{"formula": "B2FeNi", "sg": "Pmmn, no. 59", "xc": "r2SCAN meta-GGA", "largest local moment [Bohr magnetons]": 1.61, "saturation magnetisation μ_0M_s [T]": 0.00, "magnitude of the spin polarization at the Fermi level [%]": 0.00, "energy of the lowest non-ferromagnetic order relative to the ferromagnetic state [meV per magnetic atom]": -18}
{"formula": "CoGaSc2", "sg": "P4/mmm, no. 123", "xc": "r2SCAN meta-GGA", "largest local moment [Bohr magnetons]": 1.49, "saturation magnetisation μ_0M_s [T]": 0.00, "magnitude of the spin polarization at the Fermi level [%]": 0.00, "energy of the lowest non-ferromagnetic order relative to the ferromagnetic state [meV per magnetic atom]": -30}